DFT results

Au2Mg2Sn2Sr (R-3m, No. 166) was studied in r²SCAN, where its nearest neighbours (Au–Sn) equals 2.78 Å, its nearest neighbours (Mg–Au) equals 2.81 Å and its nearest neighbours (Sr–Sn) equals 3.43 Å.
Within r²SCAN shifted to the HSE06 gap, MgS (R3m) is found to have a refractive index at long wavelengths of 1.97, an electronic permittivity of 3.87, a refractive index at 589 nm of 2.02, a birefringence at long wavelengths of 0.005, a birefringence at 589 nm of 0.006 and a Abbe number of 25. As measured, MgS (Fm-3m) has a refractive index of 2.268 (at 589 nm, 298 K). As measured, MgS (rock salt, Fm-3m) has an electronic permittivity of 5.1.
NaSr3TaS6 (R-3c) was studied in r²SCAN shifted to the HSE06 gap, where its refractive index at 589 nm (across c) equals 3.14 and its refractive index at 589 nm (along c) equals 2.83.
Within r²SCAN, Ni2Be4Si (P63mc) is found to have an interband ε2 (0.5 eV) of 13, an interband ε2 (0.75 eV) of 25, an interband ε2 (1 eV) of 35, an interband ε2 (1.25 eV) of 33, an interband ε2 (1.5 eV) of 30 and an interband ε2 (2 eV) of 28.
H6N3OP (P21/c, No. 14) was studied in r²SCAN+rVV10, where its energy above hull equals 3 meV/atom, its cohesive energy equals 3.85 eV/atom and its density equals 1.69 g/cm³.
As4Pd2Sr3 (C2/m, No. 12) was studied in r²SCAN, where its plasma frequency equals 3.09 eV, its rms Fermi velocity equals 4.55 ×10⁵ m/s, its resistivity times mean free path equals 26.8 ×10⁻¹⁶ Ω m², its lowest plasma frequency equals 1.67 eV, its highest plasma frequency equals 4.13 eV and its resistivity times mean free path along best axis equals 17.4 ×10⁻¹⁶ Ω m².
Within r²SCAN, Al8In (I4/mmm, No. 139) is found to have a nearest neighbours (Al–Al) of 2.77 Å and a nearest neighbours (In–Al) of 2.94 Å.
Y2RhGe (P21/m) was studied in r²SCAN, where its absorption of a small sphere in water (400 to 700 nm) equals 19 μm²/μm³ and its absorption of a small sphere in water (700 to 1350 nm) equals 5.9 μm²/μm³.
121Sb Mössbauer spectroscopy of AlSb3Sr3 (Cmce, No. 64) was studied in r²SCAN+rVV10, where its mean isomer shift against InSb equals 1.26 mm/s.
Within r²SCAN, Pd13Se2 (P-1, No. 2) is found to have a mean Bader basin volume (Pd) of 15.5 Å³ and a mean Bader basin volume (Se) of 15.5 Å³.
BCaNi3Pd (P6/mmm, No. 191) was studied in r²SCAN, where its wavelength (dip in reflectance) equals 720 nm and its reflectance (dip in reflectance) equals 52 %.
Al2Ir2MgNiZr3 (Amm2, No. 38) was studied in r²SCAN (remark: metallic, and in good metals electrons carry most of the heat), where its electronic thermal conductivity by Wiedemann Franz at 300 K equals 14 W/(m K), its bulk over shear modulus equals 2.55, its longitudinal sound speed equals 5.15 km/s, its transverse sound speed equals 2.61 km/s, its mean sound speed equals 2.93 km/s, its Debye temperature equals 338 K and its minimum lattice thermal conductivity equals 0.87 W/(m K).
Cu4(NH3)(CN2)2 (P63mc, No. 186) was studied in r²SCAN, where its mean Bader charge (Cu) equals 0.57 e, its mean Bader charge (C) equals 1.73 e, its mean Bader charge (N) equals -1.41 e and its mean Bader charge (H) equals 0.43 e.
Within r²SCAN, CrIn5Sr (P4/mmm, No. 123) is found to have a magnetisation of 0.23 T and a spin polarisation at Fermi level of -1 %.
Within r²SCAN, CrHfIr2 (P4/mmm, No. 123) is found to have an interband ε2 (0.5 eV) of 39, an interband ε2 (0.75 eV) of 29, an interband ε2 (1 eV) of 24, an interband ε2 (1.25 eV) of 24, an interband ε2 (1.5 eV) of 34 and an interband ε2 (2 eV) of 24.
Within HSE06, Ce4O10Pu (I4/mmm, No. 139) is found to have a theoretical least direct gap of 2.58 eV.